DFT results

1. NO on an otherwise clean Ru(0001) surface, undissociated, 0.99 molecules/nm²: rev-vdW-DF2 shortest bond from adsorbate N to surface Ru 2.04 Å
2. NMe3 adsorbed on bare RuO2(110), undissociated, 0.85 molecules/nm²: r2SCAN+rVV10 (remark: the slab's magnetism is unchecked; the slab's magnetism is probably much exaggerated) shortest bond from adsorbate N to surface Ru 2.30 Å, largest C-N bond length change upon adsorption 0.031 Å, largest C-H bond length change upon adsorption -0.011 Å